Computed values

| crystal | symmetry | method | remark | magnetic moment [μB per atom] |
|---|---|---|---|---|
| triclinic AgBi3 | P-1, No. 2 | r2SCAN+rVV10 | - | 0.00 |
| Ti2TcO6 | P21/c | r2SCAN+U | - | 0.00 |
| monoclinic O5RuTa | P2_1/c, No. 14 | r2SCAN+rVV10 | - | 0.00 |
| tetragonal Au4Nb | I4/mmm, No. 139 | r2SCAN | - | 0.00 |
| triclinic Br10CoPr6 | P-1, No. 2 | r2SCAN+rVV10 | 4f moments left out | 0.00 |
| hexagonal Cr2N6Nb3Sc | P6_3/mcm, No. 193 | r2SCAN | - | 0.00 |
| Ta2NbO8 | P2 | r2SCAN | - | 0.00 |
| orthorhombic Cr2GeMn | Ama2, No. 40 | r2SCAN | - | 0.70 |
| rhombohedral NiO4Sr3 | R-3c, No. 167 | r2SCAN+U | the magnetic order is undecided | 0.00 |
| hexagonal N2STi2 | P6_3/mmc, No. 194 | r2SCAN | - | 0.00 |
| monoclinic Bi5Co6CsO17 | C2, No. 5 | r2SCAN+rVV10 | - | 0.00 |
| Nb12Mn3Fe | Fm-3 | PBEsol | - | 0.00 |
| Mn2HfWO6 | P1 | r2SCAN+U | - | 0.80 |
| Sn7Ge3 | Imm2 | r2SCAN | - | 0.00 |
| Fe3CoB3 | Cmcm | r2SCAN | the magnetic order is undecided | 1.20 |
| monoclinic As2S3Sc4 | C2/m, No. 12 | r2SCAN+rVV10 | - | 0.00 |
| tetragonal CoFeLaP2 | I-4m2, No. 119 | PBEsol | - | 0.00 |
| orthorhombic Ba2Sc2Se5 | Ima2, No. 46 | r2SCAN | - | 0.00 |
| orthorhombic N2OSc2V | Immm, No. 71 | r2SCAN | - | 0.00 |
| monoclinic SnZn2Zr2 | C2/m, No. 12 | r2SCAN | - | 0.00 |
| tetragonal ReSiTa2 | P4_2/nbc, No. 133 | r2SCAN | - | 0.00 |
| rhombohedral BiAlO3 | R3c | optB86b-vdW | - | 0.00 |
| Y3ScSi3 | P21/c | r2SCAN | the magnetic order is undecided | 0.06 |
| tetragonal B4Sc | P4/mbm, No. 127 | r2SCAN | - | 0.00 |